1. orthorhombic S3SeSnZr in Pmn2_1, ultrathin sheet, 2 layers: HSE06+D3 mean distance to the nearest neighbour 2.567 Å, height between the outermost atoms 9.293 Å, mean spacing of the layers 6.223 Å
2. hexagonal AlCuTi in P-6m2, (11-20) facet, 10.5 Å film: r2SCAN mean distance to the nearest neighbour 2.523 Å, distance between the film's outermost nuclei 8.664 Å, shortest distance between two atoms 2.363 Å